{"formula": "a-HfO2 (6.7 OH/nm²)", "case": "F atom (bonded to C; one of 5 alike) of intact adsorbed hexafluoroacetylacetone (enol), surface concentration Γ = 0.84 nm⁻²", "xc": "r2SCAN on r2SCAN+rVV10 geometries", "remark": "one small patch, and a learned potential made the glass; at best metastable, as a reacted form is lower; a bond of the surface opens", "Bader charge of F (ground state) [e]": -0.67, "Bader charge of F (with the core hole, counting its charge) [e]": 0.06, "adsorbate's gain of Bader electrons with the core hole (which overstates the charge transfer)": 0.12, "range of the initial-state F 1s shifts over the like atoms (highest less lowest) [eV]": 0.55}
{"formula": "(0001) surface of ruthenium with every fcc hollow occupied by one hydrogen atom", "case": "surface Ru atom (bonded to 2 H and 9 Ru; level with the adsorbate-free surface's top heavy atom; one of 3 alike) beside reacted HfCp(NMe2)3 (turned into C11H24HfN3 (with H from the slab, with no bond to the surface)), surface concentration Γ = 0.99 nm⁻²", "xc": "PBEsol ΔSCF on r2SCAN+rVV10 geometries", "remark": "its lab check passed, but had no case like this; other products may be lower", "core-level Ru 3d5/2 binding energy (from the Fermi level, calibrated to one measured line) [eV]": 279.72, "core-level Ru 3d5/2 binding-energy shift (relative to the substrate's own line) [eV]": -0.27}
{"formula": "amorphous SiO2 with 4.1 OH per nm²", "case": "reaction O-[C3H9Si]* + HfCp2Cl2 → O-Hf(C5H5)2Cl* + [C3H9Si]Cl (HfCp2Cl2 = dichlorobis(cyclopentadienyl)hafnium) at a full inhibitor layer of (dimethylamino)trimethylsilane (bound by SiMe3(NMe2) + H* → SiC3H9* + C2H7N; 2.8 per nm²), less one molecule per cell,, 1.45 nm² cell, gas at 10 Pa", "xc": "transition-state theory on optB88-vdW//r2SCAN+rVV10", "remark": "not checked against measurements; a higher saddle may lie on the way; one patch of a glass that a learned potential made; the slab has a lower form; with estimated vibrations", "log10 of the rate constant of the reaction from the adsorbed state in s⁻¹ (250 °C)": -18.0}
{"formula": "amorphous InGaZnO4 generated with a cooling rate of 3 K/ps", "case": "Ga atom (bonded to 4 O; 3.35 Å from the defect) at an O vacancy holding one H (charge -1; as H on metal; the missing O was bonded to 2 In, 1 Ga and 1 Zn; nearest metals In at 1.3 Å, In at 2.1 Å, Ga at 2.3 Å, Zn at 2.7 Å and Ga at 3.4 Å)", "xc": "LAK on r2SCAN geometries", "remark": "such values missed their lab check; a learned potential made the glass; metals trap two of the electrons, and in HSE06 such forms are almost never as stable as charge +1", "quadrupole coupling C_Q of ⁷¹Ga [MHz]": -21.0}